When HfSn3O8 (space group C2/m) (+1.6% biaxial strain in the (001) plane) is calculated with PBEsol, the electron effective mass is 0.26 m_0.
We ran PBEsol on KTaO3 (space group Pm-3m) (-2.4% biaxial strain in the (001) plane) and found that its electron effective mass is 0.38 m_0. In the lab, unstrained KTaO3 (perovskite, Pm-3m) shows an electron mass of 0.8 m_e (density-of-states, Seebeck coefficient).
We ran PBEsol on tetragonal Ag₂CaGeO₄ (space group No. 121) (+1.6% uniaxial strain along [100]) and found that its electron effective mass is 0.21 m_0.
We ran r²SCAN+D3(BJ) on orthorhombic AlB₃N₄ (space group No. 44) (at 4.5 GPa) (remark: doubtful) and found that its electron effective mass is 0.82 m_0.
We ran PBE on orthorhombic PbSi₃O₈ (space group No. 65) and found that its electron effective mass is 0.29 m_0.
When a sheet of Bi2SeTe2 (+1% uniaxial strain in its plane, at right angles to a shortest lattice vector) is calculated with r2SCAN, the electron effective mass is 0.12 m_0.
We ran r²SCAN+rVV10 on SrCaHfZrO6 (space group F-43m) and found that its electron effective mass is 0.51 m_0.
When zinc-blende ZnSe (space group No. 216) is calculated with PBEsol, the electron effective mass is 0.09 m_0. In the lab, it shows an electron mass of 0.16 m_e (cubic).